1. PbMnTe2 (space group C2/m): DFT (PBE) net magnetic moment 0.00 μB/atom
2. Co2Pt2PdNi (space group C2/m), +1% biaxial strain in the (001) plane: WC net magnetic moment 0.94 μB/atom
3. Mn2AgAl (space group P4/mmm), spins alternating (001) planes: DFT (r2SCAN) net magnetic moment 0.00 μB/atom
4. IrMn (space group Cmmm): DFT (PBEsol) (remark: not the ground state) net magnetic moment 1.70 μB/atom
5. ThNi5 (space group P6/mmm): DFT (LDA) net magnetic moment 0.11 μB/atom
6. FeSb2O4 (space group P42/mbc): DFT (r2SCAN) net magnetic moment 0.00 μB/atom
7. ScFe5 (space group P6/mmm), at 2 GPa: DFT (PBEsol) net magnetic moment 1.45 μB/atom
8. GdYNi7 (space group R-3m): PBE+U net magnetic moment 0.64 μB/atom
9. lithium iron arsenide (LiFeAs) (space group P4/nmm): AM05 net magnetic moment 0.39 μB/atom
10. Mn2Co2N (space group P4/mmm), +2% biaxial strain in the (110) plane: WC net magnetic moment 1.31 μB/atom
11. manganese sulfide (MnS) (space group P63/mmc): r2SCAN+rVV10 net magnetic moment 0.00 μB/atom
12. Fe5ZnO8 (space group Cm): PBE+U net magnetic moment 1.00 μB/atom; vs measured: Zn0.5Fe2.5O4 (alloy, spinel, Fd-3m): saturation moment per atom = 0.829 μB
13. Cs2NaCoF6 (space group Fm-3m), -1.5% uniaxial strain along [111]: DFT (PBEsol) net magnetic moment 0.40 μB/atom
14. Li2Fe2PAs (space group P4mm), spins ferromagnetic: LAK net magnetic moment 0.76 μB/atom
15. MgMnTe2 (space group P-4m2): hybrid DFT (HSE06) net magnetic moment 0.00 μB/atom
16. Ca3FeN3 (space group P63/m), +1% biaxial strain in the (0001) plane, other dimensions held: AM05 net magnetic moment 0.00 μB/atom